Calculated properties

Formula, Case, Theory, Remark, Result
metal-ferroelectric-metal stack of (001)-oriented Pca2_1 Hf0.5Zr0.5O2 and Si-terminated CoSi2(001) at zero bias, "8 cation planes thick, ordered alloy, fluorite-type CoSi2 strained to fit the film, abrupt single-domain model, polarization counted from cubic fluorite, with 1 O removed for each outermost cation at its top interface, at the bottom electrode", RPBE on r2SCAN+rVV10 geometries, the same calculation in r2SCAN+rVV10 missed its lab check; the electrode is strained by up to 5.1%; electrons in the film probably pin an interface's barrier; includes any change in the interface's bonding, ΔΦ_B for electrons (P away from electrode − P toward electrode) -0.31 eV
reaction Rh(cod)(Cp)* → Rh(cod)* + (Cp)* on Rh(211), "cod: 1,5-cyclooctadiene", optB88-vdW//rev-vdW-DF2, "the same calculation in rev-vdW-DF2 missed its lab check; an adsorbate's ring lies on the surface, and has nearly left its metal", E_a from the adsorbed reactant 0.18 eV
an O vacancy near the interface of HfO2/SiO2 on Si0.75Ge0.25(001) strained to Si, "0.7 Å into the amorphous SiO2 from interface 1, the upper (001) face of Si0.75Ge0.25 against SiO2, total charge 0, reaction: Si-Si + H2O → Si-OH + H-Si", RPBE, one path at one site in one model; not checked against measurements, energy of the reaction-path starting point relative to the neutral site and H2O at infinite separation 0.45 eV; relative energy of the transition state (zero: separated neutral site and H2O gas molecule) 1.00 eV; formation energy of the final state from the neutral site and gas-phase H2O -0.93 eV
amorphous In-Ga oxide (In:Ga = 1:1), "O atom (bonded to 2 In and 1 Ga at 1.85 to 2.16 Å), defect-free, quenched sample 7", LAK on r2SCAN geometries, such values missed their lab check; a learned potential made the glass, ¹⁷O quadrupole coupling constant (C_Q) 5.34 MHz